First-principles data

| formula | system | theory | remark | d_min(H_molecule–H_inhibitor) [angstrom] | z-position of the precursor Ru relative to the top heavy atom of the undisturbed layer [angstrom] | adsorbate net charge from Bader analysis [e] |
|---|---|---|---|---|---|---|
| bare Ru(0001) | tricarbonyl(1,3-cyclohexadiene)ruthenium adsorbed on a full inhibitor layer of 3-hexyne (bound by hexyne → C6H9* + ½ H2; 3.2 per nm²), less one molecule per cell,, 1.57 nm² cell | r2SCAN+rVV10 | it binds more strongly between the inhibitors | 2.01 | 2.7 | -0.01 |